According to PBEsol, Rb2K3AuO2Te (space group Pmm2) has a K_0 of 24 GPa.

According to SevenNet-l3i5 (machine-learned potential), MgK2ZnF6 (space group Fm-3m) has a K_0 of 70 GPa.

According to PBEsol, HfSiSe (space group P4/nmm) has a K_0 of 125 GPa.

At the PBEsol+U level, Zn6TiO8 (space group Fm-3m) shows a K_0 of 159 GPa.

According to PET-MAD-S 1.6 (machine-learned potential), KNaSn2Bi2 (space group P4mm) has a K_0 of 18 GPa.

According to MACE-MPA-0 (machine-learned potential), Heusler HfPd2Sn has a K_0 of 146 GPa.

At the PET-OMat-S (machine-learned potential) level, Cs4TlICl4 (space group I4/m) shows a K_0 of 11 GPa.

At the PBEsol level, MgHgZnCdTe4 (space group Cm) shows a K_0 of 41 GPa.